DFT results

At the r²SCAN on r²SCAN+rVV10 geometries level, a C atom (bonded to 2 H and 2 C; one of 2 alike) of intact adsorbed BuOH on O(2×2)/Ru(0001) surface with hcp-site O at 1/4 ML coverage (θ = 0.99 nm⁻²) shows a Bader charge of C (ground state) of 0.02 e and a range of the initial-state C 1s shifts over the like atoms (highest less lowest) of 0.27 eV. According to r²SCAN on r²SCAN+rVV10 geometries, a C atom (bonded to 3 H and Al, and to Hf of the surface; one of 2 alike) of intact adsorbed AlMe3 on hydroxylated monoclinic HfO2(-111), with 2.3 terminal OH and 2.3 bridging OH per nm² (coverage 0.76 per nm²) has a Bader charge of C (ground state) of -0.76 e, a Bader charge of C (with the core hole, counting its charge) of -1.37 e, an adsorbate's gain of Bader electrons with the core hole (which overstates the charge transfer) of 0.19 and a range of the initial-state C 1s shifts over the like atoms (highest less lowest) of 0.28 eV. At the r²SCAN on r²SCAN+rVV10 geometries level, a C atom (bonded to H, 2 C and La; one of 12 alike) of intact adsorbed La(iPrCp)3 on α-cristobalite SiO2(101) with 4.9 single silanols per nm² (coverage 0.61 per nm²) (remark: less sure, as electrons probably drifted into a level that the hole pulls down) shows a Bader charge of C (with the core hole, counting its charge) of -1.29 e and an adsorbate's gain of Bader electrons with the core hole (which overstates the charge transfer) of 0.06. At the r²SCAN on r²SCAN+rVV10 geometries level, a C atom (bonded to 3 H and C; 3.0 Å above the adsorbate-free surface's top heavy atom; one of 2 alike) of intact adsorbed AlEt3 on bare NiSi(010), in the setting Pnma, whose b is the shortest axis (coverage 0.89 per nm²) (remark: the thin slab distorts; the surface is metastable, as it has a lower form; at best metastable, as a reacted form is lower) shows a Bader charge of C (ground state) of 0.01 e, a Bader charge of C (with the core hole, counting its charge) of -1.10 e, an adsorbate's gain of Bader electrons with the core hole (which overstates the charge transfer) of 0.43 and a range of the initial-state C 1s shifts over the like atoms (highest less lowest) of 0.31 eV. At the r²SCAN on r²SCAN+rVV10 geometries level, a C atom (bonded to 3 H and Si; one of 2 alike) of intact adsorbed SiMe2(NMe2)2 on Ir(111) surface with a 1/4 ML (2×2) oxygen overlayer in fcc hollow sites (θ = 0.98 nm⁻²) shows a Bader charge of C (ground state) of -0.83 e, a Bader charge of C (with the core hole, counting its charge) of -1.42 e, an adsorbate's gain of Bader electrons with the core hole (which overstates the charge transfer) of 0.45 and a range of the initial-state C 1s shifts over the like atoms (highest less lowest) of 0.07 eV. At the r²SCAN on r²SCAN+rVV10 geometries level, a C atom (in C5H5N; bonded to H and 2 C; one of 3 alike) of reacted pyridine (inserted into a surface Si-Si bond) on Si(100)-(2×1) with two F atoms per dimer, one at each end (θ = 0.85 nm⁻²) (remark: other products may be lower) shows a Bader charge of C (ground state) of -0.07 e, a Bader charge of C (with the core hole, counting its charge) of -1.22 e, an adsorbate's gain of Bader electrons with the core hole (which overstates the charge transfer) of 0.30 and a range of the initial-state C 1s shifts over the like atoms (highest less lowest) of 0.22 eV. According to r²SCAN on r²SCAN+rVV10 geometries, a C atom (in C5H14AlO; bonded to 3 H and Al; one of 2 alike) of reacted AlMe2(OiPr) (turned into C5H14AlO (with H from the slab, on O)) on (111) face of TiN with a full O adlayer, one-third H-capped, occupying the positions of the missing next N layer (θ = 1.08 nm⁻²) (remark: an idealized termination; other products may be lower; the hole is probably overscreened in this small cell) has a Bader charge of C (with the core hole, counting its charge) of -1.38 e and an adsorbate's gain of Bader electrons with the core hole (which overstates the charge transfer) of 0.34. According to r²SCAN on r²SCAN+rVV10 geometries, a C atom (bonded to 2 F, and to O and Al of the surface) of intact adsorbed CF2 on a-Al2O3 (7.2 OH/nm²) (θ = 0.90 nm⁻²) (remark: one small patch, and a learned potential made the glass; the surface is metastable, as it has a lower form; at best metastable, as a reacted form is lower; a bond of the surface opens) has a Bader charge of C (ground state) of 1.17 e, a Bader charge of C (with the core hole, counting its charge) of 0.58 e and an adsorbate's gain of Bader electrons with the core hole (which overstates the charge transfer) of 0.77. According to r²SCAN on r²SCAN+rVV10 geometries, a C atom (in C2H6N; bonded to 3 H and N; one of 2 alike) of the adsorbed product of the step Ti(NMe2)4 → Ti(NMe2)3* + NMe2* on clean (110) surface of tungsten (θ = 0.88 nm⁻²) (remark: the product may have lower forms) has a Bader charge of C (ground state) of 0.30 e, a Bader charge of C (with the core hole, counting its charge) of -0.77 e and an adsorbate's gain of Bader electrons with the core hole (which overstates the charge transfer) of 0.57. At the r2SCAN meta-GGA level, Hf replacing Si in 4H-carborundum (4H polytype, charge 0, on the Si site with 4 C at 1.88 to 1.89 Å, atom: C with 3 Si at 1.85 Å and 1 Hf at 2.09 Å, 2.1 Å from the defect) shows a Bader charge of C (ground state) of -2.57 e and a change in the Bader charge of C (from the perfect crystal) of 0.16 e. According to r²SCAN on r²SCAN+rVV10 geometries, a C atom (bonded to 2 C and S, and to Mo of the surface) of intact adsorbed PhSH on bare Mo(110) (coverage 0.89 per nm²) (remark: at best metastable, as a reacted form is lower) has a Bader charge of C (ground state) of -0.29 e, a Bader charge of C (with the core hole, counting its charge) of -1.24 e and an adsorbate's gain of Bader electrons with the core hole (which overstates the charge transfer) of 0.97. At the r²SCAN on r²SCAN+rVV10 geometries level, a C atom (in C3H12HfN3; bonded to 3 H and C) of the adsorbed product of the step N-Hf(NH2)(NEtMe)2* + NH3 → N-Hf(NH2)2(NEtMe)* + HNEtMe (earlier: Hf(NEtMe)4 binds at N-H and loses NEtMe as HNEtMe, then NH3 replaces the grafted group's NEtMe with NH2, releasing HNEtMe) on (0001) face of beta-Si3N4 bearing 6.0 NH2 and 6.0 NH species per square nanometre (θ = 0.67 nm⁻²) (remark: the product may have lower forms) shows a Bader charge of C (ground state) of -0.03 e, a Bader charge of C (with the core hole, counting its charge) of -1.15 e and an adsorbate's gain of Bader electrons with the core hole (which overstates the charge transfer) of 0.09. At the r²SCAN on r²SCAN+rVV10 geometries level, a C atom (bonded to 3 H and N; the lower in binding energy of 2 such) of gaseous N,N'-dimethylacetamidine (HMe-amd) (single molecule in vacuum) shows a Bader charge of C (ground state) of 0.37 e and a Bader charge of C (with the core hole, counting its charge) of -0.76 e. According to r²SCAN on r²SCAN+rVV10 geometries, a C atom (bonded to 3 H and N; one of 2 alike) of gaseous 1,1-dimethylhydrazine (Me2NNH2) (single molecule in vacuum) has a Bader charge of C (ground state) of 0.38 e, a Bader charge of C (with the core hole, counting its charge) of -0.76 e and a range of the initial-state C 1s shifts over the like atoms (highest less lowest) of 0.19 eV. According to r²SCAN on r²SCAN+rVV10 geometries, a C atom (in C5MoO5; bonded to O and Mo; one of 5 alike) of reacted Mo(CO)6 (split into C5MoO5 (on Ge) and CO (on Ge)) on bare Ge(100), with buckled dimers (p(2×2)) (coverage 0.78 per nm²) (remark: other products may be lower) has a Bader charge of C (ground state) of 0.85 e and a range of the initial-state C 1s shifts over the like atoms (highest less lowest) of 0.20 eV. According to r²SCAN on r²SCAN+rVV10 geometries, a C atom (bonded to H and 2 C; C-C 1.39 Å; the lower in binding energy of 2 such) of gaseous aniline (isolated molecule) has a Bader charge of C (ground state) of -0.18 e and a Bader charge of C (with the core hole, counting its charge) of -1.28 e. According to r²SCAN on r²SCAN+rVV10 geometries, a C atom (bonded to N and 3 C; one of 2 alike) of gaseous 1,4-di-tert-butyl-1,4-diazabutadiene (tBu-dad) (single molecule in vacuum) has a Bader charge of C (ground state) of 0.41 e and a Bader charge of C (with the core hole, counting its charge) of -0.70 e. According to r²SCAN on r²SCAN+rVV10 geometries, a C atom (in C5H11O2; bonded to 3 H and C; one of 3 alike) of reacted tBuCOOH (turned into C5H11O2 (with H from the slab, on Si)) on Si0.5Ge0.5(100)-(2×1), with one H on each dimer atom (coverage 0.82 per nm²) (remark: one random arrangement of the alloy; other products may be lower) has a Bader charge of C (ground state) of -0.02 e, a Bader charge of C (with the core hole, counting its charge) of -1.08 e, an adsorbate's gain of Bader electrons with the core hole (which overstates the charge transfer) of 0.10 and a range of the initial-state C 1s shifts over the like atoms (highest less lowest) of 0.20 eV. According to r²SCAN on r²SCAN+rVV10 geometries, a C atom (in C8H10O2Ru; bonded to 3 C and Ru; one of 2 alike) of the adsorbed product of the step Ru(dmbd)(CO)3 → Ru(dmbd)(CO)2* + CO* (dmbd = 2,3-dimethylbutadiene) on clean (110) surface of tantalum (θ = 0.81 nm⁻²) (remark: the product may have lower forms) has a Bader charge of C (ground state) of -0.08 e and a range of the initial-state C 1s shifts over the like atoms (highest less lowest) of 0.13 eV. According to r²SCAN on r²SCAN+rVV10 geometries, a C atom (bonded to 2 H, O and C) of intact adsorbed EtOH on TaN(100) (cubic, clean, distorted) (θ = 0.65 nm⁻²) (remark: the thin slab distorts; the surface is metastable, as it has a lower form) has a Bader charge of C (ground state) of 0.58 e. At the r2SCAN meta-GGA level, a single C atom inserted into amorphous Ti42Si8N50 (one structural model, energetically preferred site, distances to Si: 1.89, 1.91, 1.93, 1.94 Å) (remark: a learned potential made the glass) shows a Bader charge of C of -2.64 e, a rough partial volume of C of -4.1 Å³ and a largest displacement of a host atom (one of Si) of 1.45 Å. At the r²SCAN on r²SCAN+rVV10 geometries level, a C atom (bonded to H, N and C; one of 2 alike) of intact adsorbed pyridine on bare AlN(10-10) (coverage 1.08 per nm²) shows a Bader charge of C (ground state) of 0.45 e and a range of the initial-state C 1s shifts over the like atoms (highest less lowest) of 0.11 eV. At the r²SCAN on r²SCAN+rVV10 geometries level, a C atom (bonded to 3 H and S) of intact adsorbed MeSH on bare C54-TiSi2(001) (coverage 0.64 per nm²) (remark: the thin slab distorts; the surface is metastable, as it has a lower form) shows a Bader charge of C (ground state) of -0.17 e, a Bader charge of C (with the core hole, counting its charge) of -1.12 e and an adsorbate's gain of Bader electrons with the core hole (which overstates the charge transfer) of 0.65. According to r²SCAN on r²SCAN+rVV10 geometries, a C atom (bonded to 3 H and Si; one of 6 alike) of gaseous bis(trimethylsilyl)tellurium (Te(SiMe3)2) (single molecule in vacuum) has a Bader charge of C (ground state) of -0.67 e, a Bader charge of C (with the core hole, counting its charge) of -1.37 e and a range of the initial-state C 1s shifts over the like atoms (highest less lowest) of 0.11 eV. According to r²SCAN on r²SCAN+rVV10 geometries, a C atom (in CHO2; bonded to H and 2 O) of reacted HCOOH (split into CHO2 (on Zr) and H (on O)) on (-111)-oriented monoclinic ZrO2 after surface hydroxylation (4.5 × 10¹⁴ OH/cm² in bridging sites) (θ = 0.75 nm⁻²) (remark: other products may be lower; less sure, as electrons probably drifted into a level that the hole pulls down) has a Bader charge of C (with the core hole, counting its charge) of 0.51 e and an adsorbate's gain of Bader electrons with the core hole (which overstates the charge transfer) of 0.35. At the r²SCAN on r²SCAN+rVV10 geometries level, a C atom (bonded to O and Co, and to 3 Rh of the surface; one of 2 alike) of intact adsorbed dicobalt hexacarbonyl tert-butylacetylene on clean (111) surface of rhodium (θ = 1.01 nm⁻²) (remark: at best metastable, as a reacted form is lower) shows a Bader charge of C (ground state) of 0.61 e, a Bader charge of C (with the core hole, counting its charge) of -0.12 e and an adsorbate's gain of Bader electrons with the core hole (which overstates the charge transfer) of 1.12. At the r²SCAN on r²SCAN+rVV10 geometries level, a C atom (in C4H10AlO; bonded to 3 H and C; one of 2 alike) of reacted AlMe2(OiPr) (split into C4H10AlO (on Co and Si) and CH3 (on Si)) on CoSi2(111) (bare, Si-Co-Si termination) (θ = 0.91 nm⁻²) (remark: other products may be lower; the hole is probably overscreened in this small cell) shows a Bader charge of C (with the core hole, counting its charge) of -1.10 e and an adsorbate's gain of Bader electrons with the core hole (which overstates the charge transfer) of 0.39.